compound & space group & case & theory & remark & result \\
\hline
substitutional Mg at the Ni site 4.0 Å below the Ni/Si-terminated NiSi(111) surface & - & shortest axis b, longest axis c & BEEF-vdW on rescaled rev-vdW-DF2 geometries & the same calculation in rev-vdW-DF2 missed its lab check on pure metals & substitution energy ΔE$_{sub}$ (Mg source: solid Mg, Ni sink: bulk ferromagnetic Ni) 2.41 eV \\
phosphosilicate glass with one P to eight Si (modelled as Si32P4O74) & - & one triplet O2 molecule & transition-state theory on rev-vdW-DF2 on r2SCAN+rVV10 geometries & not checked against measurements; the glass is a bond-switching model; the search can miss sites where the gas takes an electron or reacts; uncertain by an order of magnitude or more; a real film may be far more permeable & log10 permeability in mol/(m s Pa) at 25 °C (dilute-gas limit, median of 5 cells) -29.1; log10 permeability in mol/(m s Pa) at 200 °C (dilute-gas limit, median of 5 cells) -24.0; log10 permeability in mol/(m s Pa) at 400 °C (dilute-gas limit, median of 5 cells) -21.4; log10 permeability in mol/(m s Pa) at 900 °C (dilute-gas limit, median of 5 cells) -18.5 \\
amorphous InGaZnO_x (In/Ga/Zn molar ratio 3/1/1) & - & Ga atom (bonded to 4 O; 3.00 Å from the defect) at an O vacancy holding one H (charge +1; as H on metal; the missing O was bonded to 2 In and 2 Zn; nearest metals Zn at 1.8 Å, In at 2.2 Å, Zn at 2.6 Å, In at 3.1 Å and Ga at 3.1 Å) & LAK on r2SCAN geometries & such values missed their lab check; a learned potential made the glass & ⁷¹Ga C_Q -17.4 MHz \\
inward diffusion of O at the Ru(0001) surface & - & 1.7 O atoms/nm², from its most stable site up to 2.15 Å deep to that 2.15 to 4.3 Å deep & rev-vdW-DF2 & - & overall classical barrier height (ZPE excluded) 2.61 eV; change in the energy barrier on including zero-point energy -0.02 eV; kinetic prefactor (300 °C) 8e+12 s⁻¹ \\
amorphous InGaZnO_x (In/Ga/Zn molar ratio 1/3/6) & - & O atom (bonded to 1 In, 1 Ga and 2 Zn; 3.79 Å from the defect) at interstitial H (charge -1; as H on metal; nearest metals Ga at 1.6 Å, Zn at 1.9 Å, Ga at 2.5 Å, Zn at 3.2 Å and Zn at 3.5 Å) & HSE06 on r2SCAN geometries & such values missed their lab check; a learned potential made the glass; usually not the lowest form at this charge; the sign means little, as η is near 1 & electric quadrupole coupling constant C_Q of the O-17 nucleus -2.57 MHz \\
polar orthorhombic (Pca21) Hf0.5Zr0.5O2 with Ce on 9.38% of the cation sites & - & stress-free, one quasi-random Zr15Hf14Ce3O64 cell, uniform polarization reversal with oxygen crossing the cation planes, through Pbcm & r2SCAN+rVV10 & this method missed its lab check; real films switch at far lower fields & E$_{c}$,int from the path's maximum slope, forward direction 14.7 MV/cm; E$_{c}$ (intrinsic, max. path slope, backward) 14.7 MV/cm \\
vacancy left by removing one Si atom from the Si-terminated (011) surface of MnP-type RhSi & - & unreconstructed surface, lowest-energy termination & DFT-PBEsol & the same calculation in r2SCAN missed its lab check on pure metals' adatoms & migration energy barrier in the [100] direction 2.56 eV; diffusion activation energy Q = E$_{f}$ + E$_{m}$ along [100], stoichiometric crystal at 300 °C 3.87 eV; barrier height for migration crosswise to [100] 1.73 eV; E$_{a}$ of diffusion ⊥ [100], formation energy included, stoichiometric crystal at 300 °C 3.04 eV \\
gas-phase dissociation Co(MeCp)H → CoH + MeCp & - & - & ωB97M-V//ωB97X-D3(BJ) & not checked against measurements & bond dissociation energy D_0 3.11 eV \\
zinc-blende Si$_{0.5}$Ge$_{0.5}$ & F$\bar{4}$3m & Cd substituting for Si (Cd$_{Si}$), atomically ordered alloy, net magnetization 1 μB/cell (q = -1), 0 μB/cell (q = -2) & HISS & such values missed their lab check & FWHM at 0 K of the luminescence from electron capture by a centre of charge -1 0.15 eV; free-to-bound emission linewidth at 0 K (hole capture in charge state -2) 0.12 eV \\
Ni$_{2}$Si & Pnma & Ni-site vacancy (V$_{Ni}$), Ni 4c site with nearest-neighbor Si at 2.29 Å & PBEsol + dilute-defect thermodynamics & not checked against measurements & effective energy of formation of the defect at low temperature, stoichiometric crystal 0.93 eV \\
the gas-phase dissociative ionization e⁻ + SnF3Br → SnF2Br + F⁺ + 2 e⁻ & - & - & B2GP-PLYP-D3(BJ)//ωB97X-D3(BJ) & not checked against measurements & thermochemical threshold at 0 K 21.87 eV \\
amorphous SiO$_{2}$ with 4.1 OH/nm² & - & reaction Mo(CO)6 → Mo(CO)5* + CO at a full inhibitor layer of trimethoxy(propyl)silane (bound by Si(nPr)(OMe)3 + H* → SiC5H13O2* + CH4O; 2.8 per nm²), less one molecule per cell,, lateral cell area 1.45 nm², under 10 Pa of gas & transition-state theory on r2SCAN+rVV10 & not checked against measurements; one patch of a glass that a learned potential made; the slab has a lower form; with estimated vibrations & log₁₀ of the net reaction rate per surface site (s⁻¹) at 150 °C, side reactions ignored -6.9; log₁₀ of the net reaction rate per surface site (s⁻¹) at 250 °C, side reactions ignored -5.7; log₁₀ of the net reaction rate per surface site (s⁻¹) at 350 °C, side reactions ignored -4.9 \\
adsorbed SiHF$_{2}$ on the Si termination of C49-TiSi$_{2}$(021) (indexed with a < c < b) & - & - & optB88-vdW//rev-vdW-DF2 & the same calculation in rev-vdW-DF2 missed its lab check & formation energy referenced to gas-phase HF, SiH$_{4}$ and H$_{2}$ -3.26 eV \\
amorphous In-Ga-Zn oxide (In:Ga:Zn = 5:1:3) & - & Zn atom (bonded to 4 O; 3.73 Å from the defect) at interstitial H (charge -1; as H on metal; nearest metals In at 1.8 Å, In at 2.3 Å, In at 2.4 Å, Zn at 2.7 Å and In at 3.4 Å) & DFT-r2SCAN & such values missed their lab check; a learned potential made the glass; usually not the lowest form at this charge; includes a lasting rearrangement of the glass & ⁶⁷Zn NQCC (C_Q) 18.3 MHz; quadrupole asymmetry parameter η 0.09 \\
O dangling bond (backed by one Si) near the interface of SiO2 on Si0.75Ge0.25(001) strained to Si & - & at a depth of 5.4 Å in amorphous SiO$_{2}$ from interface 1 & DFT-HSE06 & one site in one model; a charge may be bound only by the small cell; has a partly filled orbital; this method missed its lab check & isotropic 17O hyperfine parameter at the most spin-polarized atom in charge state 0 -22.2 MHz \\
homogeneous gas-phase reaction in which Si(CH$_{3}$)$_{3}$(N(CH$_{3}$)$_{2}$) exchanges a ligand with SiH$_{2}$Cl$_{2}$ to yield SiCl(CH$_{3}$)$_{2}$(N(CH$_{3}$)$_{2}$) and SiH$_{2}$ClCH$_{3}$ & - & - & PW6B95-D3(BJ)//ωB97X-D3(BJ) & not checked against measurements & ΔH‡ (298 K, singlet path, vs. separated reactants) 168.4 kJ mol⁻¹ \\
HCl-induced splitting of the Si–N bond in a water-solvated silicon nitride cluster (Si(NH$_{2}$)$_{3}$-NHSiH$_{3}$) & - & extra explicit H2O: 3, etchant: 1 mol/L, preassociated, mechanism: associative & ωB97M-V/C-PCM//B3LYP-D4 & this method missed its lab check & Gibbs free energy of association of the separated reactants into the reactant complex at 25 °C -38.2 kJ mol⁻¹; first transition-state free energy referenced to the reactants at infinite separation (silicon–chlorine bond formation, 25 °C) 30.6 kJ mol⁻¹; G$_{rel}$ of the intermediate (adduct, 25 °C, separated reactants as reference) 27.5 kJ mol⁻¹; ΔG‡(TS2) with respect to the separated reactants for Si–N bond scission at 25 °C 44.2 kJ mol⁻¹; ΔG$_{PC}$ relative to isolated reactants (T = 25 °C) -42.2 kJ mol⁻¹ \\
4H-SiC & P63mc & interstitial H, 4H polytype, charge 0, spin 1/2, about C3v symmetry, nucleus: C with 4 Si at 1.88 to 1.89 Å, 2.31 Å from the atom with the most spin, mean of 3 alike & PBEsol on HSE06 geometries & this charge is never the stable one & isotropic HFCC for ¹³C 15.7 MHz; b(¹³C) (where A∥ = a + 2b) 3.81 MHz; spin density integrated over the atom's Voronoi cell 0.036 electrons \\
amorphous InGaZnO_x (In/Ga/Zn molar ratio 4/2/3) & - & Ga atom (neighbours O at 1.84, 1.86 and 1.89 Å; H at 1.52 Å; nearest metal In at 3.05 Å; 1.52 Å from the defect) at an O vacancy holding one H (charge -1; as H on metal; the missing O was bonded to 2 In and 2 Ga; nearest metals In at 1.5 Å, Zn at 1.7 Å, In at 2.3 Å, Ga at 2.8 Å and Ga at 3.7 Å) & LAK ΔSCF on r2SCAN geometries & not checked against measurements; a learned potential made the glass; metals trap two of the electrons, and in HSE06 such forms are almost never as stable as charge +1; without the cell's charged background, about 0.2 eV higher per unit of positive charge & Ga 2p core-level binding energy shift relative to the Ga average in the defect-free film -0.07 eV \\
amorphous Ta2O5 with 4.7 OH per nm² & - & MoO2Cl2 adsorbed on a full inhibitor layer of (dimethylamino)trimethylsilane (bound by SiMe3(NMe2) + H* → SiC3H9* + C2H7N; 3.9 per nm²), less one molecule per cell,, 1.27 nm² cell & optB88-vdW//r2SCAN+rVV10 & not checked against measurements; one patch of a glass that a learned potential made; the slab has a lower form & molecular ΔE$_{ads}$ (negative for binding) -0.82 eV \\
InGaZnO$_{4}$ in the amorphous phase & - & In atom (bonded to 6 O; 3.41 Å from the defect) at an O vacancy holding one H (charge +1; as H on metal; the missing O was bonded to 2 Ga and 1 Zn; nearest metals Ga at 1.9 Å, Zn at 2.4 Å, Ga at 2.9 Å, Ga at 3.0 Å and In at 3.5 Å) & DFT-r2SCAN & not checked against measurements; a learned potential made the glass; without the cell's charged background, about 0.2 eV higher per unit of positive charge; with the core hole its sign may differ & initial-state In 1s core-level shift (CLS) from the mean In binding energy in the defect-free film -0.25 eV; In 1s BE shift (initial state only, same atom, defective minus pristine) 0.04 eV \\
the aqueous cleavage of the Ti-N bond of Ti(OOH)(OH)2-NHTi(OH)3 (a cluster model of titanium nitride in peroxide) by HF2⁻ & - & 3 further explicit waters, etchant at 1 mol/L, a path on which the metal first binds the new group & PBE0-D3(BJ)/SMD//B3LYP-D4 & this method missed its lab check; includes the metal's uptake of water; the metal may hold too few waters; forms with a further bridge, which can be much lower, were left out & ΔG$_{PC}$ relative to isolated reactants (T = 25 °C) -74.4 kJ mol⁻¹ \\
Cu & Fm-3m & Te on Cu's site at the top of the slip by 1/6[11-2] on (111) & DFT-r2SCAN & not checked against measurements & segregation energy at the site closest to the fault plane (negative = bound) -0.218 eV; change in fault energy per 1% of sites, estimated for a dilute random solid solution -12.8 mJ/m² \\
CH$_{2}$OH on the (0001) surface of cobalt & - & - & RPBE//rev-vdW-DF2 & the same calculation in rev-vdW-DF2 missed its lab check & formation energy referenced to gas-phase CH$_{4}$, H$_{2}$O and H$_{2}$ 2.09 eV \\
free-standing ($\bar{1}$11) slab of monoclinic (P21/c) HfO$_{2}$ with 8 cation layers & - & 4 O per face in a 44 Å² surface unit cell, each replaced with 2 F & r2SCAN+rVV10 & not checked against measurements & mean cation–fluorine bond length for 1-fold coordinated surface fluorine 1.88 angstrom; mean q$_{Bader}$ of surface F bound to 1 cation -0.64 e; mean surface M–(μ_2-F) bond distance 2.14 angstrom; mean QTAIM charge of surface F with 2 nearest-neighbour cations -0.72 e; mean surface M–(μ_3-F) bond distance 2.22 angstrom; mean QTAIM charge of surface F with 3 nearest-neighbour cations -0.78 e \\
gaseous InH2 & - & - & PBE0-D3(BJ) & - & central-atom-to-ligand In-H distance 1.758 angstrom; IAO atomic charge at the In centre 0.35 e; Q$_{Bader}$ of the central In 0.72 e \\
Br/TiN(100) with 11.2 Br atoms nm⁻² adsorbed on the originally clean surface & - & reaction Br(g) → Br(surface), A = 0.71 nm² per surface cell & r2SCAN+rVV10 & not checked against measurements; a rebuilt layer, which a real surface needn't reach & cumulative average reaction energy up to this coverage, starting from zero -2.77 eV \\
a-SiO$_{2}$ on a-InGaZnO$_{4}$ (model 2) & - & O atom (bonded to 2 Si at 1.54 to 1.66 Å with an angle of 160°; 2.4 Å from the defect's centre; 2.8 Å into the amorphous SiO2 from the interface) at an O vacancy (charge +2; 0.4 Å into the amorphous SiO2 from the interface) in a stack & DFT-HSE06 & one small model of the interface; includes a wider rearrangement of the stack & ground-state intrinsic atomic orbital (IAO) charge on the oxygen atom -0.88 e \\
short-circuited Mo(110)/Hf$_{0.5}$Zr$_{0.5}$O$_{2}$(001)/Mo(110) capacitor with a polar Pca2_1 film & - & film: ordered alloy of 8 cation planes, electrodes: bcc Mo strained to the film, interfaces: abrupt, single domain, P reference: cubic fluorite, added H at top interface: 1/2 per outermost cation, P direction: toward top interface & r2SCAN+rVV10 & not checked against measurements & mid-film out-of-plane polarization as a fraction of the bulk value 104 % \\
layered hexagonal (held flat) Al0.75Sc0.25N with Be on 6.25% of the cation sites and compensating vacancies on 2.08% of the N sites & - & stress-free, one quasi-random Al33Sc12Be3N47 cell & r2SCAN+rVV10 & not checked against measurements & lattice parameter a 3.389 angstrom; c lattice parameter 4.233 angstrom \\
CsCl-type LiAg & Pm-3m & - & DFT-PBEsol & not checked against measurements & squared intraband plasma frequency in energy units, ħ²ω_p² 59.2 eV² \\
gas-phase negative ion formation via e⁻ + PH$_{2}$Br → PH$_{2}$ + Br⁻ & - & - & CCSD(T)//ωB97X-D3(BJ) & not checked against measurements & thermochemical threshold at 0 K -0.61 eV \\